DFT results

Within transition-state theory on rev-vdW-DF2//r²SCAN+rVV10, tetrakis(dimethylamido)zirconium adsorbed on a full inhibitor layer of (dimethylamino)trimethylsilane (bound by SiMe3(NMe2) + H* → SiC3H9* + C2H7N; 2.8 per nm²), less one molecule per cell, on amorphous SiO2 film surface with an areal OH density of 4.1/nm² (1.45 nm² cell) (remark: not checked against measurements; one patch of a glass that a learned potential made; the slab has a lower form; with estimated vibrations) is found to have a log10 of the first-order rate constant for molecular desorption in s⁻¹ at 150 °C of 12.1.
Within transition-state theory on r²SCAN+rVV10, (cyclopentadienyl)tris(dimethylamido)hafnium adsorbed on a full inhibitor layer of trichloro(propyl)silane (bound by Si(nPr)Cl3 → SiC3H7* + 3 Cl*; 1.3 per nm²) on bare (110) face of tungsten (1.48 nm² cell) (remark: not checked against measurements; the inhibitors move aside, over an unknown barrier; with estimated vibrations) is found to have a log10 of the first-order rate constant for molecular desorption in s⁻¹ at 150 °C of 11.0.
Bis(ethylcyclopentadienyl)ruthenium adsorbed on a full inhibitor layer of acetic acid (bound by AcOH → C2H3O2* + ½ H2; 7.6 per nm²), less one molecule per cell, on bare (0001) face of ruthenium (1.57 nm² cell) was studied in transition-state theory on r²SCAN+rVV10 (remark: not checked against measurements; with estimated vibrations), where its log10 of the first-order rate constant for molecular desorption in s⁻¹ at 150 °C equals 11.8.
Tricarbonyl(2,3-dimethylbutadiene)ruthenium adsorbed on a full inhibitor layer of acetylacetone (enol) (bound by Hacac → C5H7O2* + ½ H2; 2.7 per nm²) on bare (111) face of copper (1.48 nm² cell) was studied in transition-state theory on optB88-vdW//r²SCAN+rVV10 (remark: not checked against measurements; the inhibitors move aside, over an unknown barrier; with estimated vibrations), where its log10 of the first-order rate constant for molecular desorption in s⁻¹ at 150 °C equals 11.7 and its log10 of the first-order rate constant for molecular desorption in s⁻¹ at 250 °C equals 13.0.
Tricarbonyl(trimethylenemethane)ruthenium adsorbed on a full inhibitor layer of trimethoxy(propyl)silane (bound by Si(nPr)(OMe)3 + H* → SiC5H13O2* + CH4O; 2.5 per nm²) on amorphous HfO2 with 6.7 OH per nm² (1.19 nm² cell) was studied in transition-state theory on ωB97M-V//r²SCAN+rVV10 (remark: not checked against measurements; one patch of a glass that a learned potential made; with estimated vibrations), where its log10 of the first-order rate constant for molecular desorption in s⁻¹ at 150 °C equals 11.9 and its log10 of the first-order rate constant for molecular desorption in s⁻¹ at 250 °C equals 13.0.
MoO2Cl2 adsorbed on a full inhibitor layer of butanal (bound by butanal → C4H7O* + ½ H2; 5.6 per nm²) on pristine TiN(100) (1.78 nm² cell) was studied in transition-state theory on rev-vdW-DF2//r²SCAN+rVV10 (remark: not checked against measurements; it binds more strongly between the inhibitors; its electronic state is in doubt; rates may be too high at low temperature; with estimated vibrations), where its log10 of the first-order rate constant for molecular desorption in s⁻¹ at 250 °C equals 12.8.
Within transition-state theory on HSE06-D3(BJ)//r²SCAN+rVV10, tricarbonyl(cycloheptatriene)molybdenum adsorbed on a full inhibitor layer of aniline (bound by aniline + OH* → C6H6N* + H2O; 4.5 per nm²) on amorphous Al2O3 film surface with an areal OH density of 7.2/nm² (1.11 nm² cell) (remark: not checked against measurements; one patch of a glass that a learned potential made; the slab has a lower form; with estimated vibrations) is found to have a log10 of the first-order rate constant for molecular desorption in s⁻¹ at 150 °C of 11.8 and a log10 of the first-order rate constant for molecular desorption in s⁻¹ at 250 °C of 13.0.